When triclinic AuBaS₆ in P-1, no. 2 is calculated with r2SCAN+rVV10 shifted to the HSE06 gap, the calculated absorption onset relative to the band gap is 0.27 eV, the photon energy hν at the 10 per micron onset of direct absorption is 0.86 eV and the theoretical maximum power conversion efficiency of a 0.5 μm thick solar cell from direct absorption is 14.7 %.
We ran HSE on trigonal PbCs₂As₂S₆ in P-3m1, no. 164 and found that its calculated band gap is 0.41 eV.
We ran r²SCAN on Sc2(TeO3)3 in P63/m and found that its main component V_zz of the EFG tensor at Sc is 1.19 ×10²¹ V/m², its Sc quadrupolar asymmetry parameter η_Q is 0.00, its Sc NQCC (absolute value) is 6.34 MHz, its highest ν_NQR(Sc) is 1.36 MHz, its main component V_zz of the EFG tensor at Te is -45.6 ×10²¹ V/m² and its Te quadrupolar asymmetry parameter η_Q is 0.09.
When orthorhombic AlGa₂BaGe in Imm2, no. 44 is calculated with r²SCAN, the Al NQCC (absolute value) is 4.29 MHz, the highest ν_NQR(Al) is 1.25 MHz, the main component V_zz of the EFG tensor at Ge is -4.42 ×10²¹ V/m², the Ge quadrupolar asymmetry parameter η_Q is 0.10, the Ge NQCC (absolute value) is 21.0 MHz and the highest ν_NQR(Ge) is 3.49 MHz.
We ran r²SCAN on tetragonal YLaS₂F₂ in P4mm, no. 99 and found that its main component V_zz of the EFG tensor at La is 0.66 ×10²¹ V/m², its La quadrupolar asymmetry parameter η_Q is 0.00, its La NQCC (absolute value) is 3.30 MHz, its highest ν_NQR(La) is 0.708 MHz, its main component V_zz of the EFG tensor at Y is 1.84 ×10²¹ V/m² and its Y quadrupolar asymmetry parameter η_Q is 0.00.
When CsSi in I41/acd is calculated with r2SCAN shifted to the HSE06 gap, the long-wavelength index of refraction is 2.64, the high-frequency dielectric constant is 6.99, the RI at 589 nm is 3.31, the Δn(λ → ∞) is 0.035, the double refraction for 589 nm light is 0.235 and the photon energy hν at the 1 per micron onset of direct absorption is 1.86 eV.
We ran r2SCAN+rVV10 on rhombohedral ThTb₃K₃Se₈ in R-3m, no. 166 and found that its in-plane (ab) hole effective mass is 0.66 m_e and its hole eff. mass (c direction) is 8.8 m_e.
We ran r²SCAN on monoclinic Ga₂AgPd₈ in C2/m, no. 12 and found that its formation energy is -0.33 eV atom⁻¹.
We ran r2SCAN+rVV10 on triclinic C₁₄H₂₈N₂O₄ in P-1, no. 2 and found that its main component V_zz of the EFG tensor at N is 2.68 ×10²¹ V/m², its N quadrupolar asymmetry parameter η_Q is 0.45, its N NQCC (absolute value) is 1.33 MHz and its highest ν_NQR(N) is 1.14 MHz.
We ran r²SCAN on orthorhombic In₅MgLa₆ in Cmmm, no. 65 and found that its K_0 is 48 GPa.
When orthorhombic GaY₃Si in Cmmm, no. 65 is calculated with r²SCAN, the 450 nm reflectance is 38 %, the 550 nm reflectance is 52 %, the 633 nm reflectance is 56 % and the 650 nm reflectance is 56 %.
When monoclinic LiXe₃F₁₂As in P2₁, no. 4 is calculated with r2SCAN+rVV10, the mean Bader atomic volume of lithium is 2.7 Å³, the mean Bader atomic volume of arsenic is 5.0 Å³, the mean Bader atomic volume of xenon is 32.5 Å³ and the mean Bader atomic volume of fluorine is 15.6 Å³.
We ran r²SCAN on triclinic ScPtF₆ in P-1, no. 2 and found that its mean Bader atomic volume of platinum is 14.6 Å³, its mean Bader atomic volume of scandium is 8.3 Å³ and its mean Bader atomic volume of fluorine is 14.7 Å³.
When trigonal Ag₃FrO₂ in P-3m1, no. 164 is calculated with r2SCAN+rVV10, the electron effective mass m* is 1.10 m_e.
We ran r²SCAN on cubic Al₆Cd₄PoO₁₂ in I-43m, no. 217 and found that its shortest Al–O bond length is 1.76 Å, its shortest Cd–O bond length is 2.21 Å and its shortest Cd–Po bond length is 2.87 Å.
When tetragonal Zn₃Ir in I4/mmm, no. 139 is calculated with r²SCAN, the volume is 13.6 Å³/atom.
We ran r²SCAN on monoclinic Zn₂Ca₂Ge in C2/m, no. 12 and found that its unscreened Drude plasma energy is 3.07 eV, its lowest bare plasma energy over all polarisations is 2.36 eV, its lowest plasmon energy ħω_pl is 12.35 eV, its solar energy absorption of an opaque layer is 49 %, its T_vis of a 10 nm film is 28 % and its hyperbolic bandwidth is 0.00 eV.
We ran r²SCAN on the 119Sn Mössbauer effect in orthorhombic Sn₂RhNi in Pmc2₁, no. 26 and found that its site-averaged isomer shift δ_IS (CaSnO₃ or SnO₂ reference) is 1.79 mm/s.
We ran r²SCAN on tetragonal AgNiBa₂N in P4/mmm, no. 123 and found that its N NQCC (absolute value) is 1.21 MHz and its highest ν_NQR(N) is 0.907 MHz.
When tetragonal GaZnCa₂ in P4/mmm, no. 123 is calculated with r²SCAN, the wavelength of the dip in reflectivity is 530 nm and the reflectivity at the dip is 52 %.
When triclinic RhGd₆Cl₁₀ in P-1, no. 2 is calculated with r2SCAN+rVV10, the total magnetic moment per atom is 0.00 μ_B/atom.
When hexagonal Fr₃OAt in P6₃/mmc, no. 194 is calculated with r2SCAN+rVV10, the shortest Fr–O bond length is 2.88 Å and the shortest Fr–At bond length is 4.13 Å.
When tetragonal Pd₇SbP₂ in I4/mmm, no. 139 is calculated with r²SCAN, the mean Bader atomic volume of palladium is 16.1 Å³, the mean Bader atomic volume of antimony is 18.2 Å³ and the mean Bader atomic volume of phosphorus is 12.9 Å³.
When tetragonal MnCs₃I₅ in I4/mcm, no. 140 is calculated with r2SCAN+U+rVV10, the electron density-of-states effective mass is 3.1 m_e, the conduction-band effective DOS at 300 K is 1.4e+20 per cm³, the energy separation to the next conduction band of the same spin is 0.02 eV, the ΔE from CBM to opposite-spin CBM is 0.40 eV, the valence-band hole effective mass is 3.5 m_e and the valence band DOS mass is 2.9 m_e.